1. the aqueous cleavage of the Ge-Ge bond of Ge(OH)F2-GeH3 (a cluster model of germanium) by HF, 3 further explicit waters, etchant at 1 mol/L, associative path: ωB97M-V/SMD//B3LYP-D4 (remark: this method missed its lab check; the change with temperature is unreliable; ωB97M-V's barriers for Ge and SiGe are far above those from measured etch rates) ΔG‡ at 80 °C (maximum rise in G from the reactants or any prior minimum) 209.4 kJ/mol, log10 of the Eyring rate constant per bond (s⁻¹) at 80 °C and 1 M etchant -18.1